The etch step (*Ge)Ge(OH)3 + H2O(g) → *GeH + Ge(OH)4(g) (H2O breaking the last Ge-Ge back bond; once the site has reacted with 2 H2O) on H-terminated Ge(100)-(2×1) (one H per dimer atom) (cell area 1.28 nm²) was studied in HSE06-D3(BJ)//r²SCAN+rVV10 with a ωB97M-V cluster correction (remark: r2SCAN+rVV10 missed its lab check on barriers), where its Ea (from the adsorbed state) equals 1.72 eV and its transition state energy ETS referenced to the free reactants equals 1.29 eV. Within RPBE//r²SCAN+rVV10, the reaction O-GeF3* + H2O → O-GeF2(OH)* + HF (co-reactant's ligand exchange; following O-H* + GeF4 → O-GeF3* + HF; the grafted Ge is bonded to one O of the surface) on α-cristobalite SiO2(101) surface with 4.9 single silanol groups/nm² (cell area 1.63 nm²) (remark: r2SCAN+rVV10 missed its lab check on barriers; a higher saddle may lie on the way) is found to have an activation energy Ea measured from the adsorbed state of 0.51 eV, a transition state energy ETS referenced to the non-interacting reactants of 0.33 eV, an Ea,rev (from adsorbed products) of 0.50 eV and an overall energy barrier including desorption (largest rise from any state to a subsequent one) of 0.51 eV. The etch step (*N)3Si(OH) + H2O(g) → (*N)2Si(OH)2 + *NH (H2O breaking the Si-N back bond, with a neighbouring group of the surface as the proton's relay) on NH2/NH-terminated β-Si3N4(10-10) (4.5 NH2/nm², 4.5 NH/nm²) (cell area 1.32 nm²) was studied in rev-vdW-DF2//r²SCAN+rVV10 (remark: r2SCAN+rVV10 missed its lab check on barriers), where its Ea (from the adsorbed state) equals 2.59 eV, its transition state energy ETS referenced to the free reactants equals 2.00 eV and its backward barrier equals 2.23 eV. Within HSE06-D3(BJ)//r²SCAN+rVV10, the reaction C2H2(g) → C2H2* (addition to dangling bonds; one C atom bonds to each site) at two neighbouring rebonded atoms at a step's foot (bare Si and bare Si) on rebonded SB steps on clean Si(001)-(2×1) (4.73 nm² supercell) (remark: r2SCAN+rVV10 missed its lab check on barriers; a barrierless path may exist; a higher saddle may lie on the way; a lower path may exist; a structure isn't fully relaxed; the saddle may be that of another motion; the steps were kept buckled, though a level form with spins is lower in some methods; the surface has already gained unpaired spins) is found to have an Ea from the adsorbed state of 2.31 eV.